crystal  space group  theory  remark  K/G  longitudinal sound velocity [km/s]  vt [km/s]  mean acoustic wave velocity [km/s]  θD [K]  amorphous limit of the lattice thermal conductivity [W/m-K]
P3Pt4Sr2  I-4m2, No. 119  r²SCAN  metallic, and in good metals electrons carry most of the heat  3.55  4.13  1.87  2.11  236  0.62
Ga2TeSe2  I41md  r2SCAN+rVV10  -  1.41  3.31  2.00  2.21  216  0.44
B4Ir4Sm  P4_2/n, No. 86  r²SCAN  metallic, and in good metals electrons carry most of the heat  3.08  5.08  2.42  2.72  346  1.0
NH4Ti(C2O4)2·2H2O  P6_422, No. 181  r2SCAN+U+rVV10  -  3.82  5.95  2.62  2.96  405  1.3
Cu2GeS2Se  Imm2, No. 44  r²SCAN  -  2.25  4.98  2.63  2.94  326  0.79
C10H12CdN4O4  P-1  r2SCAN+rVV10  -  1.96  3.91  2.15  2.40  330  0.98
PtRh2Sb  P4/mmm, No. 123  r²SCAN  metallic, and in good metals electrons carry most of the heat  2.49  4.96  2.54  2.84  339  0.90
O3-NaS2Ti  R-3m, No. 166  r²SCAN  -  1.48  6.31  3.76  4.17  470  1.1
Cu2InY2  Cmmm, No. 65  r²SCAN  metallic, and in good metals electrons carry most of the heat  2.73  4.13  2.05  2.30  247  0.59
AuLaZn2  Cmcm, No. 63  r²SCAN  metallic, and in good metals electrons carry most of the heat  3.09  3.52  1.67  1.88  204  0.51
hexagonal Ga2S3  P6_1, No. 169  r²SCAN  -  1.41  4.53  2.74  3.03  322  0.71
PdSO4  P42/m  r²SCAN  -  2.11  3.67  1.98  2.21  275  0.74
Al3CuSc2  P6_3/mmc, No. 194  r²SCAN  metallic, and in good metals electrons carry most of the heat  1.33  7.25  4.44  4.90  568  1.4
SrMnCoP2  I-4m2  r²SCAN  metallic, and in good metals electrons carry most of the heat  1.46  5.04  3.01  3.33  381  0.91
rock-salt PTb  -  r²SCAN  metallic, and in good metals electrons carry most of the heat  1.40  5.11  3.09  3.41  357  0.77
Sc2Co5GaB2  P4/mbm  r²SCAN  metallic, and in good metals electrons carry most of the heat  1.59  6.92  4.05  4.49  599  1.7